Calculated properties

formula; symmetry; system; functional; remark; substitutional energy [eV]
PtTiNb2S8; #156; W at the Nb position (site 2 of 2), 1/8 substitution; PET-MAD-S 1.6 (machine-learned potential); doubtful: it includes the strain energy of another functional's geometry; 1.78
La2GaTe; #63; Al at the Ga position, 1/8 substitution; HSE; -; 0.42
Ga2S2Te; #109; Bi at the Te position, 1/8 substitution; r2SCAN+D3(BJ); -; 1.24
HfSe3; #11; Lu at the Hf position, 1/8 substitution; r2SCAN+D3(BJ)+SOC; doubtful: it includes the strain energy of another functional's geometry; 0.01
Hf4Bi2SbP; P-3m1; As substituting for Sb, 1 in 4; SOGGA; doubtful: it includes the strain energy of another functional's geometry; -1.60
Nb6CN2; P312; O substituting for N (site 2 of 2), 1 in 6; SevenNet-l3i5 (machine-learned potential); -; -0.09
GaPSe4; #112; S at the Se position, 1/32 substitution; HSE06+D3(BJ); doubtful: it includes the strain energy of another functional's geometry; -0.35
Y5PtTe4; #69; Lu at the Y position (next to 6 Te), 1/15 substitution; r²SCAN; -; 0.54
Y4Au3Al; #25; Cd at the Au position (site 1 of 3), 1/12 substitution; r²SCAN; -; 1.24
Co5Ga3; #65; In at the Ga position (8-fold site), 1/12 substitution; r²SCAN; doubtful: two programs disagree under PBEsol; 1.19
Rb2Pt3S4; #69; O at the S position, 1/16 substitution; HSE; -; 0.51
ordered InSe0.75S0.25; -; Cl at the Se position (site 3 of 3) in a sheet, 1/12 substitution; MACE-MPA-0 (machine-learned potential); -; -0.49
Sr2AgGa3Al4; #115; Cd at the Ag position, 1/4 substitution; LDA; doubtful: it includes the strain energy of another functional's geometry; 0.23
Sc6Ru5Sn; #12; W at the Sc position (9-fold site), 1/12 substitution; PET-MAD-S 1.6 (machine-learned potential); -; 1.04
ZrAgAl; #194; Hg at the Al position, 1/12 substitution; HSE; -; 0.62
Ca3V2O8; C2/m; Ta substituting for V, 1 in 8; GGA-PBEsol; doubtful: the cell isn't fully relaxed; -0.53